First-principles data

At the r2SCAN level, migration of N interstitials along the (131) twin boundary in TiSi<sub>2</sub> with the C54 structure (a < b < c) (remark: not checked against measurements) shows a migration energy barrier in the [10-1] direction of 1.73 eV, an E<sub>m</sub> in the plane, perpendicular to [10-1] of 2.03 eV, a minimum migration barrier over directions, relative to the bulk value of 0.80 eV and a migration barrier in the easiest direction minus the bulk's, plus the segregation energy of -0.21 eV.